Computed values

r2SCAN run on Ag₂CuAsO₄ [P1], Cu-site Cd (Cd_{Cu}), 12.5% Cd-doped finished: unit-cell edge length a = 5.017 angstrom, cell parameter along the b axis = 5.084 angstrom, length of lattice vector c = 5.330 angstrom, avg. dopant–NN distance (2 neighbors) = 2.176 angstrom, ΔV_atom/V_atom = 1.709 %
PBEsol run on Sc2Au2Zn3, (100) film, about 9 Å thick (on the ordered crystal's own axes) finished: unit-cell edge length a = 4.323 angstrom, cell parameter along the b axis = 6.335 angstrom, average nearest-neighbor distance = 2.573 angstrom, separation of the outermost nuclei along the surface normal = 6.678 angstrom
r2SCAN run on Ag₁₇Cu₃ [P1], Ag-site Li (Li_{Ag}) (site 13 of 17), substitution level 1/34 finished: unit-cell edge length a = 6.387 angstrom, cell parameter along the b axis = 7.519 angstrom, length of lattice vector c = 7.550 angstrom, avg. dopant–NN distance (12 neighbors) = 2.837 angstrom, ΔV_atom/V_atom = -0.536 %
PBEsol run on Na₂MnSnO₄ [P2/m], Mn-site Al (Al_{Mn}), substitution level 1/4 finished: unit-cell edge length a = 5.460 angstrom, cell parameter along the b axis = 3.175 angstrom, length of lattice vector c = 5.740 angstrom, avg. dopant–NN distance (6 neighbors) = 1.991 angstrom, ΔV_atom/V_atom = -0.634 %